1. surface reaction CH3CH2I* → CH3CHI* + H* over Ir(111) at a Me-amd coverage of 2.5 per nm², 1.61 nm² cell, Me-amd: N,N'-dimethylacetamidinate: harmonic transition-state theory on RPBE//rev-vdW-DF2 lg(k_rev/s⁻¹) at 300 °C, site-normalised, unit coverages 3.7
2. CH3CH2OH* dissociation into CH3CH2O* + H* on the Mo(110) surface at an acac coverage of 2.3 nm⁻², 1.75 nm² cell, acac: acetylacetonate: harmonic transition-state theory on RPBE//rev-vdW-DF2 (remark: the layer has a lower arrangement that the search missed; the barrier may be too high, as the path starts above the reactants' lowest state) lg(k_rev/s⁻¹) at 300 °C, site-normalised, unit coverages -1.9